Relaxed structures from a DFT study of a neutral S atom on Si's site in clean Si(001)-2×1, with its top layer of Ge

They can include metastable forms and reference structures, such as a clean host or a free molecule. Learned potentials proposed many of the starting structures, and made any amorphous part.

A slab (Ge16H32SSi207), relaxed in r2SCAN+rVV10 with the first 64 atoms held:
256
Lattice="15.3748 0 0 0 15.3748 0 0 0 32.5" pbc="T T F"
H 1.133 1.922 6
H 2.711 1.922 6
H 4.977 1.922 6
H 6.554 1.922 6
H 8.82 1.922 6
H 10.398 1.922 6
H 12.664 1.922 6
H 14.242 1.922 6
H 1.133 5.766 6
H 2.711 5.766 6
H 4.977 5.766 6
H 6.554 5.766 6
H 8.82 5.766 6
H 10.398 5.766 6
H 12.664 5.766 6
H 14.242 5.766 6
H 1.133 9.609 6
H 2.711 9.609 6
H 4.977 9.609 6
H 6.554 9.609 6
H 8.82 9.609 6
H 10.398 9.609 6
H 12.664 9.609 6
H 14.242 9.609 6
H 1.133 13.453 6
H 2.711 13.453 6
H 4.977 13.453 6
H 6.554 13.453 6
H 8.82 13.453 6
H 10.398 13.453 6
H 12.664 13.453 6
H 14.242 13.453 6
Si 0 1.922 6.968
Si 3.844 1.922 6.968
Si 7.687 1.922 6.968
Si 11.531 1.922 6.968
Si 0 5.766 6.968
Si 3.844 5.766 6.968
Si 7.687 5.766 6.968
Si 11.531 5.766 6.968
Si 0 9.609 6.968
Si 3.844 9.609 6.968
Si 7.687 9.609 6.968
Si 11.531 9.609 6.968
Si 0 13.453 6.968
Si 3.844 13.453 6.968
Si 7.687 13.453 6.968
Si 11.531 13.453 6.968
Si 0 0 8.327
Si 3.844 0 8.327
Si 7.687 0 8.327
Si 11.531 0 8.327
Si 0 3.844 8.327
Si 3.844 3.844 8.327
Si 7.687 3.844 8.327
Si 11.531 3.844 8.327
Si 0 7.687 8.327
Si 3.844 7.687 8.327
Si 7.687 7.687 8.327
Si 11.531 7.687 8.327
Si 0 11.531 8.327
Si 3.844 11.531 8.327
Si 7.687 11.531 8.327
Si 11.531 11.531 8.327
Si 1.921 -0.001 9.682
Si 5.766 0 9.687
Si 9.61 0 9.682
Si 13.453 0 9.687
Si 1.921 3.844 9.681
Si 5.765 3.844 9.687
Si 9.609 3.844 9.682
Si 13.453 3.844 9.687
Si 1.922 7.688 9.681
Si 5.766 7.688 9.687
Si 9.61 7.688 9.681
Si 13.453 7.687 9.687
Si 1.921 11.531 9.681
Si 5.765 11.531 9.687
Si 9.609 11.531 9.682
Si 13.453 11.531 9.687
Si 1.921 1.922 11.037
Si 5.765 1.922 11.048
Si 9.61 1.922 11.037
Si 13.454 1.922 11.047
Si 1.921 5.766 11.037
Si 5.765 5.766 11.048
Si 9.61 5.766 11.037
Si 13.454 5.766 11.047
Si 1.921 9.61 11.037
Si 5.765 9.609 11.048
Si 9.61 9.61 11.037
Si 13.453 9.609 11.047
Si 1.919 13.452 11.038
Si 5.765 13.453 11.049
Si 9.611 13.453 11.038
Si 13.454 13.453 11.048
Si 0.006 1.922 12.401
Si 3.836 1.922 12.4
Si 7.694 1.92 12.4
Si 11.526 1.922 12.401
Si 0.006 5.766 12.402
Si 3.836 5.766 12.4
Si 7.694 5.766 12.4
Si 11.526 5.766 12.401
Si 0.006 9.609 12.401
Si 3.837 9.61 12.401
Si 7.694 9.61 12.4
Si 11.526 9.61 12.401
Si 0.005 13.452 12.405
Si 3.835 13.452 12.401
Si 7.694 13.452 12.401
Si 11.527 13.453 12.402
Si 0.006 0.001 13.763
Si 3.828 0 13.758
Si 7.694 -0.001 13.76
Si 11.522 0 13.76
Si 0.012 3.844 13.76
Si 3.835 3.844 13.758
Si 7.701 3.843 13.758
Si 11.527 3.844 13.76
Si 0.006 7.688 13.762
Si 3.829 7.688 13.759
Si 7.694 7.688 13.759
Si 11.52 7.688 13.76
Si 0.01 11.528 13.764
Si 3.835 11.531 13.761
Si 7.702 11.53 13.76
Si 11.528 11.531 13.762
Si 1.917 0 15.142
Si 13.45 0.003 15.104
Si 1.924 3.843 15.14
Si 5.769 3.843 15.093
Si 9.615 3.843 15.136
Si 13.458 3.845 15.102
Si 1.918 7.689 15.141
Si 5.76 7.691 15.096
Si 9.607 7.69 15.137
Si 13.449 7.69 15.102
Si 1.923 11.529 15.141
Si 5.77 11.532 15.097
Si 9.616 11.531 15.138
Si 13.456 11.528 15.108
Si 5.758 15.371 15.095
Si 9.609 15.371 15.137
Si 5.761 1.92 16.441
Si 5.765 5.766 16.441
Si 5.765 9.612 16.449
Si 5.766 13.453 16.45
Si 1.919 1.923 16.509
Si 9.615 1.919 16.501
Si 13.454 1.926 16.457
Si 1.92 5.766 16.507
Si 9.613 5.766 16.501
Si 13.455 5.768 16.451
Si 1.92 9.609 16.511
Si 9.613 9.61 16.505
Si 13.449 9.604 16.463
Si 1.92 13.451 16.508
Si 9.613 13.452 16.507
Si 13.454 13.454 16.453
Si 3.873 1.918 17.834
Si 7.658 1.909 17.818
Si 11.559 1.921 17.844
Si 15.346 1.926 17.848
Si 3.875 5.769 17.831
Si 7.659 5.768 17.825
Si 11.561 5.77 17.836
Si 15.346 5.766 17.843
Si 3.874 9.615 17.839
Si 7.661 9.621 17.83
Si 15.346 9.608 17.847
Si 3.871 13.445 17.835
Si 7.66 13.447 17.835
Si 11.563 13.452 17.84
Si 15.345 13.451 17.842
Si 11.553 9.606 17.853
Si 11.597 -0.001 19.201
Si 15.344 -0.001 19.201
Si 3.865 3.848 19.187
Si 7.627 3.834 19.163
Si 15.308 3.85 19.21
Si 11.561 3.851 19.196
Si 3.908 7.688 19.192
Si 7.666 7.693 19.177
Si 11.591 7.677 19.213
Si 15.349 7.683 19.207
Si 3.876 11.532 19.207
Si 7.628 11.533 19.202
Si 11.554 11.536 19.204
Si 15.306 11.53 19.205
Si 3.905 15.368 19.189
Si 7.663 15.373 19.187
Si 9.575 3.835 20.445
Si 1.945 -0.001 20.459
Si 1.906 3.852 20.47
Si 1.953 7.694 20.466
Si 9.615 7.72 20.474
Si 1.898 11.532 20.466
Si 9.588 11.522 20.471
Si 9.629 15.37 20.459
Si 5.757 3.808 20.614
Si 5.803 7.739 20.627
Si 5.789 15.356 20.627
Si 13.421 3.849 20.658
Si 13.476 7.692 20.656
Si 5.75 11.522 20.655
Si 13.425 11.526 20.651
Si 13.475 15.371 20.655
Si 1.922 1.922 21.798
Si 9.616 1.923 21.796
Si 1.961 5.776 21.811
Si 9.618 5.762 21.764
Si 1.928 9.612 21.813
Si 9.579 9.623 21.835
Si 1.921 13.456 21.806
Si 9.607 13.454 21.804
Si 5.759 5.769 21.936
Si 5.755 1.896 22.015
Si 13.451 1.923 22.045
Si 13.428 5.772 22.049
Si 5.774 13.45 22.039
Si 13.441 13.447 22.047
Si 5.816 9.623 22.078
Si 13.432 9.608 22.05
S 7.775 5.794 23.09
Si 3.768 1.779 23.295
Si 11.451 1.762 23.316
Si 0.084 2.047 23.304
Si 7.751 2.045 23.261
Si 0.088 5.647 23.306
Si 3.826 5.9 23.34
Si 11.4 5.905 23.345
Si 11.431 9.427 23.312
Si 3.789 9.479 23.298
Si 0.071 9.732 23.303
Si 0.072 13.317 23.306
Si 7.768 13.312 23.317
Si 11.436 13.537 23.309
Si 3.77 13.576 23.299
Si 7.811 9.581 23.351
Ge 8.636 0.006 24.125
Ge 2.934 3.838 24.104
Ge 10.585 3.825 24.086
Ge 0.95 7.693 24.126
Ge 2.914 11.523 24.112
Ge 10.565 11.475 24.106
Ge 0.938 15.365 24.115
Ge 8.137 3.957 24.789
Ge 8.158 7.633 24.828
Ge 0.554 3.847 24.909
Ge 3.344 7.706 24.934
Ge 10.813 7.676 24.89
Ge 0.534 11.524 24.912
Ge 8.201 11.477 24.896
Ge 11.013 15.344 24.919
Ge 3.32 15.367 24.915

A slab (Ge16H32SSi207), relaxed in r2SCAN+rVV10 with the first 64 atoms held:
256
Lattice="15.3748 0 0 0 15.3748 0 0 0 32.5" pbc="T T F"
H 1.133 1.922 6
H 2.711 1.922 6
H 4.977 1.922 6
H 6.554 1.922 6
H 8.82 1.922 6
H 10.398 1.922 6
H 12.664 1.922 6
H 14.242 1.922 6
H 1.133 5.766 6
H 2.711 5.766 6
H 4.977 5.766 6
H 6.554 5.766 6
H 8.82 5.766 6
H 10.398 5.766 6
H 12.664 5.766 6
H 14.242 5.766 6
H 1.133 9.609 6
H 2.711 9.609 6
H 4.977 9.609 6
H 6.554 9.609 6
H 8.82 9.609 6
H 10.398 9.609 6
H 12.664 9.609 6
H 14.242 9.609 6
H 1.133 13.453 6
H 2.711 13.453 6
H 4.977 13.453 6
H 6.554 13.453 6
H 8.82 13.453 6
H 10.398 13.453 6
H 12.664 13.453 6
H 14.242 13.453 6
Si 0 1.922 6.968
Si 3.844 1.922 6.968
Si 7.687 1.922 6.968
Si 11.531 1.922 6.968
Si 0 5.766 6.968
Si 3.844 5.766 6.968
Si 7.687 5.766 6.968
Si 11.531 5.766 6.968
Si 0 9.609 6.968
Si 3.844 9.609 6.968
Si 7.687 9.609 6.968
Si 11.531 9.609 6.968
Si 0 13.453 6.968
Si 3.844 13.453 6.968
Si 7.687 13.453 6.968
Si 11.531 13.453 6.968
Si 0 0 8.327
Si 3.844 0 8.327
Si 7.687 0 8.327
Si 11.531 0 8.327
Si 0 3.844 8.327
Si 3.844 3.844 8.327
Si 7.687 3.844 8.327
Si 11.531 3.844 8.327
Si 0 7.687 8.327
Si 3.844 7.687 8.327
Si 7.687 7.687 8.327
Si 11.531 7.687 8.327
Si 0 11.531 8.327
Si 3.844 11.531 8.327
Si 7.687 11.531 8.327
Si 11.531 11.531 8.327
Si 1.921 0 9.682
Si 5.766 0 9.687
Si 9.61 0 9.681
Si 13.453 0 9.686
Si 1.921 3.843 9.682
Si 5.766 3.844 9.687
Si 9.609 3.844 9.682
Si 13.453 3.844 9.687
Si 1.922 7.687 9.682
Si 5.766 7.687 9.687
Si 9.61 7.687 9.681
Si 13.453 7.687 9.687
Si 1.921 11.531 9.682
Si 5.766 11.531 9.687
Si 9.609 11.531 9.681
Si 13.453 11.531 9.687
Si 1.921 1.922 11.039
Si 5.766 1.922 11.047
Si 9.61 1.922 11.037
Si 13.453 1.922 11.047
Si 1.921 5.765 11.039
Si 5.766 5.765 11.048
Si 9.61 5.766 11.038
Si 13.453 5.766 11.048
Si 1.921 9.609 11.037
Si 5.766 9.609 11.047
Si 9.61 9.609 11.037
Si 13.453 9.609 11.047
Si 1.92 13.453 11.039
Si 5.766 13.453 11.047
Si 9.611 13.453 11.038
Si 13.454 13.454 11.047
Si 0.004 1.921 12.403
Si 3.838 1.921 12.401
Si 7.694 1.921 12.4
Si 11.526 1.921 12.401
Si 0.005 5.765 12.404
Si 3.838 5.766 12.401
Si 7.694 5.765 12.401
Si 11.526 5.765 12.402
Si 0.005 9.609 12.402
Si 3.837 9.61 12.399
Si 7.694 9.61 12.4
Si 11.526 9.61 12.401
Si 0.004 13.453 12.404
Si 3.837 13.454 12.399
Si 7.695 13.453 12.401
Si 11.527 13.453 12.402
Si 0.004 0.001 13.764
Si 3.832 -0.001 13.76
Si 7.696 0 13.761
Si 11.522 0 13.761
Si 0.009 3.843 13.763
Si 3.837 3.843 13.759
Si 7.702 3.842 13.759
Si 11.527 3.843 13.761
Si 0.005 7.688 13.762
Si 3.832 7.689 13.758
Si 7.695 7.688 13.759
Si 11.521 7.688 13.76
Si 0.006 11.53 13.763
Si 3.834 11.532 13.757
Si 7.701 11.531 13.759
Si 11.527 11.531 13.76
Si 1.919 0.001 15.138
Si 5.764 -0.001 15.099
Si 13.448 -0.001 15.108
Si 1.925 3.842 15.137
Si 5.771 3.841 15.096
Si 9.616 3.84 15.138
Si 13.455 3.842 15.107
Si 1.919 7.689 15.137
Si 5.763 7.69 15.097
Si 9.607 7.689 15.137
Si 13.448 7.688 15.104
Si 1.922 11.533 15.135
Si 5.767 11.534 15.093
Si 9.616 11.533 15.136
Si 13.452 11.527 15.109
Si 9.61 15.373 15.138
Si 5.77 1.921 16.449
Si 5.769 5.766 16.443
Si 5.764 9.615 16.445
Si 5.765 13.451 16.448
Si 1.926 1.922 16.507
Si 9.619 1.919 16.505
Si 13.454 1.921 16.462
Si 1.921 5.765 16.501
Si 9.615 5.765 16.501
Si 13.452 5.767 16.455
Si 1.915 9.612 16.501
Si 9.613 9.612 16.503
Si 13.445 9.604 16.465
Si 1.917 13.454 16.503
Si 9.613 13.452 16.507
Si 13.448 13.45 16.458
Si 3.879 1.921 17.838
Si 7.667 1.91 17.83
Si 15.354 1.919 17.842
Si 3.876 5.767 17.827
Si 7.664 5.764 17.826
Si 11.558 5.765 17.843
Si 15.349 5.763 17.837
Si 3.868 9.624 17.826
Si 7.661 9.625 17.825
Si 15.345 9.608 17.843
Si 15.344 13.45 17.839
Si 3.868 13.461 17.828
Si 7.66 13.451 17.832
Si 11.556 13.451 17.849
Si 11.561 1.913 17.852
Si 11.549 9.603 17.855
Si 3.909 0 19.198
Si 7.649 3.838 19.18
Si 11.573 3.845 19.2
Si 15.328 3.844 19.198
Si 3.88 3.851 19.191
Si 3.888 7.695 19.172
Si 7.663 7.697 19.165
Si 11.573 7.676 19.221
Si 15.344 7.681 19.197
Si 3.858 11.544 19.187
Si 7.629 11.536 19.202
Si 11.548 11.527 19.211
Si 15.305 11.53 19.202
Si 7.666 15.367 19.193
Si 11.587 15.366 19.218
Si 15.349 15.37 19.198
Si 1.946 -0.001 20.465
Si 1.92 3.845 20.469
Si 9.6 3.804 20.467
Si 1.942 7.689 20.462
Si 9.591 7.695 20.489
Si 1.895 11.538 20.465
Si 9.583 11.548 20.491
Si 9.619 15.355 20.485
Si 5.772 3.814 20.623
Si 13.447 3.83 20.641
Si 5.788 7.726 20.59
Si 13.472 7.676 20.648
Si 5.73 11.561 20.627
Si 5.797 15.373 20.637
Si 13.423 11.526 20.655
Si 13.482 15.366 20.651
Si 1.939 1.921 21.802
Si 9.635 1.9 21.811
Si 9.697 5.731 21.752
Si 1.977 5.77 21.803
Si 1.911 9.612 21.794
Si 9.594 9.617 21.82
Si 1.922 13.456 21.811
Si 9.606 13.453 21.841
Si 5.733 5.79 21.921
Si 5.785 1.909 22.038
Si 13.469 1.915 22.037
Si 13.48 5.749 22.025
Si 5.716 9.631 21.994
Si 13.451 9.595 22.037
Si 13.455 13.446 22.045
Si 5.769 13.465 22.045
S 7.807 5.772 23.077
Si 3.783 1.794 23.293
Si 11.466 1.8 23.279
Si 0.098 2.048 23.297
Si 7.793 2.034 23.276
Si 0.116 5.623 23.298
Si 11.467 5.823 23.292
Si 3.824 5.908 23.333
Si 3.747 9.496 23.292
Si 11.443 9.495 23.299
Si 0.077 9.726 23.307
Si 7.686 9.847 23.261
Si 0.079 13.319 23.311
Si 7.762 13.345 23.327
Si 3.769 13.597 23.305
Si 11.463 13.583 23.316
Ge 8.743 7.877 23.944
Ge 8.668 0.007 24.107
Ge 2.951 3.846 24.118
Ge 0.958 7.678 24.108
Ge 2.906 11.55 24.114
Ge 10.594 11.544 24.108
Ge 0.943 15.37 24.115
Ge 10.649 3.813 24.188
Ge 8.254 3.877 24.849
Ge 3.321 0.012 24.915
Ge 11.025 0.017 24.9
Ge 0.571 3.837 24.913
Ge 11.011 7.642 24.883
Ge 3.338 7.713 24.922
Ge 0.531 11.523 24.915
Ge 8.229 11.546 24.932

A slab (Ge16H32SSi207), relaxed in r2SCAN+rVV10 with the first 64 atoms held:
256
Lattice="15.3748 0 0 0 15.3748 0 0 0 32.5" pbc="T T F"
H 1.133 1.922 6
H 2.711 1.922 6
H 4.977 1.922 6
H 6.554 1.922 6
H 8.82 1.922 6
H 10.398 1.922 6
H 12.664 1.922 6
H 14.242 1.922 6
H 1.133 5.766 6
H 2.711 5.766 6
H 4.977 5.766 6
H 6.554 5.766 6
H 8.82 5.766 6
H 10.398 5.766 6
H 12.664 5.766 6
H 14.242 5.766 6
H 1.133 9.609 6
H 2.711 9.609 6
H 4.977 9.609 6
H 6.554 9.609 6
H 8.82 9.609 6
H 10.398 9.609 6
H 12.664 9.609 6
H 14.242 9.609 6
H 1.133 13.453 6
H 2.711 13.453 6
H 4.977 13.453 6
H 6.554 13.453 6
H 8.82 13.453 6
H 10.398 13.453 6
H 12.664 13.453 6
H 14.242 13.453 6
Si 0 1.922 6.968
Si 3.844 1.922 6.968
Si 7.687 1.922 6.968
Si 11.531 1.922 6.968
Si 0 5.766 6.968
Si 3.844 5.766 6.968
Si 7.687 5.766 6.968
Si 11.531 5.766 6.968
Si 0 9.609 6.968
Si 3.844 9.609 6.968
Si 7.687 9.609 6.968
Si 11.531 9.609 6.968
Si 0 13.453 6.968
Si 3.844 13.453 6.968
Si 7.687 13.453 6.968
Si 11.531 13.453 6.968
Si 0 0 8.327
Si 3.844 0 8.327
Si 7.687 0 8.327
Si 11.531 0 8.327
Si 0 3.844 8.327
Si 3.844 3.844 8.327
Si 7.687 3.844 8.327
Si 11.531 3.844 8.327
Si 0 7.687 8.327
Si 3.844 7.687 8.327
Si 7.687 7.687 8.327
Si 11.531 7.687 8.327
Si 0 11.531 8.327
Si 3.844 11.531 8.327
Si 7.687 11.531 8.327
Si 11.531 11.531 8.327
Si 1.922 -0.001 9.681
Si 5.766 -0.001 9.687
Si 9.609 -0.001 9.681
Si 13.453 -0.002 9.688
Si 1.922 3.843 9.681
Si 5.765 3.843 9.687
Si 9.609 3.843 9.681
Si 13.453 3.843 9.687
Si 1.922 7.688 9.681
Si 5.766 7.688 9.687
Si 9.609 7.688 9.681
Si 13.453 7.688 9.687
Si 1.922 11.532 9.681
Si 5.765 11.532 9.687
Si 9.609 11.532 9.681
Si 13.453 11.533 9.688
Si 1.922 1.921 11.037
Si 5.766 1.921 11.048
Si 9.61 1.921 11.037
Si 13.453 1.92 11.047
Si 1.921 5.766 11.037
Si 5.766 5.766 11.047
Si 9.61 5.765 11.037
Si 13.453 5.766 11.048
Si 1.921 9.61 11.036
Si 5.765 9.61 11.047
Si 9.609 9.61 11.037
Si 13.453 9.611 11.047
Si 1.922 13.453 11.038
Si 5.766 13.453 11.049
Si 9.609 13.453 11.038
Si 13.453 13.453 11.052
Si 0.006 1.92 12.401
Si 3.837 1.92 12.4
Si 7.695 1.92 12.4
Si 11.525 1.919 12.4
Si 0.006 5.766 12.401
Si 3.837 5.766 12.4
Si 7.694 5.765 12.4
Si 11.525 5.765 12.401
Si 0.006 9.612 12.4
Si 3.837 9.612 12.4
Si 7.694 9.611 12.4
Si 11.525 9.611 12.401
Si 0.009 13.454 12.404
Si 3.837 13.453 12.403
Si 7.694 13.453 12.403
Si 11.522 13.452 12.404
Si 0.012 0.001 13.764
Si 3.832 0 13.763
Si 7.697 0 13.762
Si 11.52 0 13.763
Si 0.01 3.842 13.758
Si 3.835 3.843 13.757
Si 7.702 3.842 13.757
Si 11.526 3.841 13.758
Si 0.005 7.69 13.758
Si 3.829 7.689 13.757
Si 7.696 7.688 13.757
Si 11.521 7.69 13.758
Si 0.011 11.531 13.763
Si 3.834 11.531 13.762
Si 7.699 11.531 13.763
Si 11.519 11.53 13.764
Si 1.924 0.003 15.148
Si 5.764 -0.001 15.1
Si 1.923 3.841 15.136
Si 5.769 3.839 15.092
Si 9.615 3.839 15.137
Si 13.456 3.84 15.099
Si 1.916 7.692 15.137
Si 5.762 7.692 15.092
Si 9.608 7.691 15.136
Si 13.45 7.691 15.099
Si 1.924 11.533 15.144
Si 5.767 11.533 15.1
Si 9.607 11.528 15.148
Si 13.452 11.535 15.099
Si 9.607 15.373 15.144
Si 13.453 15.371 15.099
Si 13.46 1.916 16.447
Si 5.766 5.766 16.433
Si 13.453 5.766 16.443
Si 13.446 9.615 16.447
Si 1.926 1.928 16.517
Si 5.769 1.923 16.45
Si 9.617 1.922 16.511
Si 1.909 5.766 16.495
Si 9.622 5.765 16.496
Si 1.914 9.609 16.511
Si 5.762 9.609 16.45
Si 9.605 9.603 16.517
Si 1.919 13.454 16.514
Si 5.766 13.453 16.452
Si 9.612 13.452 16.514
Si 13.453 13.453 16.455
Si 3.886 1.92 17.849
Si 7.658 1.912 17.838
Si 11.572 1.909 17.837
Si 15.347 1.92 17.843
Si 3.868 5.766 17.809
Si 7.663 5.765 17.809
Si 11.566 5.767 17.836
Si 15.34 5.764 17.836
Si 3.873 9.619 17.838
Si 7.645 9.611 17.849
Si 11.559 9.611 17.843
Si 15.334 9.622 17.837
Si 7.657 13.45 17.838
Si 3.874 13.456 17.838
Si 11.563 13.453 17.847
Si 15.342 13.452 17.847
Si 15.344 0 19.205
Si 11.592 3.836 19.178
Si 15.314 3.844 19.198
Si 3.866 3.867 19.19
Si 7.671 3.86 19.179
Si 3.86 7.671 19.179
Si 7.665 7.664 19.19
Si 11.592 7.687 19.198
Si 15.313 7.695 19.178
Si 3.868 11.537 19.199
Si 7.63 11.533 19.208
Si 11.562 11.531 19.205
Si 15.309 11.534 19.213
Si 3.901 15.373 19.208
Si 7.663 15.369 19.199
Si 11.596 15.372 19.213
Si 9.632 3.826 20.444
Si 1.899 7.705 20.444
Si 1.905 3.831 20.464
Si 9.626 7.7 20.464
Si 1.904 11.54 20.476
Si 9.594 11.534 20.476
Si 1.937 15.372 20.476
Si 9.627 15.366 20.476
Si 5.79 0.009 20.64
Si 5.773 3.816 20.589
Si 5.758 7.715 20.589
Si 5.741 11.522 20.64
Si 13.479 0.002 20.666
Si 13.441 3.847 20.658
Si 13.465 7.684 20.657
Si 13.427 11.529 20.666
Si 1.87 5.777 21.744
Si 9.661 5.754 21.745
Si 1.928 1.919 21.808
Si 9.624 1.921 21.792
Si 1.907 9.611 21.792
Si 9.604 9.613 21.808
Si 1.921 13.456 21.822
Si 9.61 13.45 21.822
S 5.765 5.766 21.962
Si 5.782 1.936 22.059
Si 13.454 1.932 22.054
Si 13.453 5.765 22.054
Si 5.749 9.595 22.059
Si 13.452 9.599 22.054
Si 5.766 13.453 22.052
Si 13.453 13.453 22.054
Si 3.773 1.811 23.291
Si 11.437 1.826 23.294
Si 0.093 2.046 23.308
Si 7.796 2.028 23.287
Si 7.893 5.549 23.284
Si 0.092 5.63 23.29
Si 11.439 5.9 23.29
Si 3.639 5.982 23.283
Si 3.735 9.503 23.287
Si 11.438 9.484 23.308
Si 0.094 9.704 23.294
Si 7.759 9.72 23.291
Si 0.077 13.314 23.318
Si 7.763 13.3 23.316
Si 3.768 13.606 23.316
Si 11.454 13.591 23.318
Ge 2.931 3.866 24.084
Ge 8.601 7.665 24.085
Ge 10.591 11.539 24.117
Ge 2.897 11.559 24.113
Ge 8.634 15.347 24.112
Ge 0.94 15.366 24.117
Ge 10.59 3.87 24.176
Ge 0.942 7.66 24.176
Ge 3.318 0.03 24.916
Ge 10.998 0.026 24.902
Ge 0.57 3.845 24.911
Ge 8.18 3.789 24.948
Ge 3.351 7.742 24.948
Ge 10.962 7.685 24.911
Ge 0.533 11.504 24.902
Ge 8.214 11.501 24.915
